tetragonal CaMg4Si3 in P4/mmm, no. 123
functional: DFT (r2SCAN)
ωp: 2.00 eV
root-mean-square Fermi velocity: 4.20 ×10⁵ m/s
λ × ρ0: 55.3 ×10⁻¹⁶ Ω m²
minimum unscreened plasma frequency: 1.83 eV
ωp,max: 2.07 eV
product of resistivity and electron mean free path along the most favourable axis: 50.3 ×10⁻¹⁶ Ω m²

hexagonal Ca3AuGa3Ge2 in P-62m, no. 189
functional: DFT (r2SCAN)
absorptive part of the interband relative permittivity at 0.5 eV: 6.8
absorptive part of the interband relative permittivity at 0.75 eV: 9.3
absorptive part of the interband relative permittivity at 1 eV: 18
absorptive part of the interband relative permittivity at 1.25 eV: 31
absorptive part of the interband relative permittivity at 1.5 eV: 35
absorptive part of the interband relative permittivity at 2 eV: 32